Calculations on the NaF(100)/KInTe2(211) heterojunction with r2SCAN+rVV10 with HSE06 band edges yield a valence offset (film less substrate) of -4.28 eV and a conduction offset (film less substrate) of 2.95 eV.

With r2SCAN+rVV10, we obtain for PaSb [Pm-3m] a density of 11.04 g/cm³, an energy above competing phases of 48 meV/atom, a cohesive energy of 5.30 eV/atom and a states at Fermi level of 2.13 per eV per atom.

With r2SCAN+rVV10 with HSE06 band edges, we obtain for P-3m1 Ba3MgNb2O9(0001) on Fd-3m ZnGa2O4(111) a valence offset (film less substrate) of -0.274 eV and a conduction offset (film less substrate) of -0.435 eV.

Calculations on the NaBr(100)/Al4CO4(010) heterojunction with r2SCAN+rVV10 with HSE06 band edges yield a valence offset (film less substrate) of -0.453 eV and a conduction offset (film less substrate) of -0.324 eV.